Crystal	Space group	System	Functional	ΔE_sub [eV]
H-type lanthanum disilicate	P-1	yttrium substituting for lanthanum (site 1 of 4), 1 in 8	DFT-PBEsol	0.3